Computed values

Compound & Case & Theory & Remark & Result \\
\hline
adsorbed Ni6 cluster on an α-cristobalite SiO$_{2}$(101) slab with areal densities of 2.4 nm⁻² for OSi(CH3)3 and 2.4 nm⁻² for OH & not reacted with the substrate & DFT-PBEsol & the same calculation in r2SCAN+rVV10 missed its lab check; may include a change of the surface itself; an atom lies within the surface; rests on an intact structure that is metastable against reacting with the surface; the flat form may be barely stable, or a saddle; the flat form isn't level & energy of the heaped or upright form less the flat-lying form -1.29 eV \\
Ge & substitutional cadmium impurity, at the measured lattice, charge -1, spin 1/2, about Cs symmetry, nucleus: Ge with 4 Ge at 2.43 to 2.46 Å, 6.28 Å from the atom with the most spin & PBEsol on HSE06 geometries & probably depends on the cell's size; sensitive to the k-mesh & net spin on the atom (in its Voronoi cell) 0.013 electrons \\
HN(CH3)2 adsorbed on Al/Ru-terminated RuAl(110) & - & rev-vdW-DF2 & - & zero-point energy change on adsorption 0.07 eV; net Bader charge on the adsorbate 0.08 e; work function change on adsorption (one adsorbate per 1.01 nm²) -0.94 eV; highest harmonic wavenumber of the adsorbate 3343 cm-1 \\
H added to a Ga vacancy near the interface of amorphous HfO$_{2}$ on amorphous InGaZnO$_{4}$ & within non-crystalline InGaZnO$_{4}$, 1.0 Å from interface no. 1 & HISS & one site in one model; includes a wider rearrangement of the stack; not checked against measurements & binding energy (positive if bound) relative to a free H atom (charge 0 before and after) 4.29 eV; binding energy (positive if bound) relative to a free H atom (charge -1 before and after) 2.44 eV \\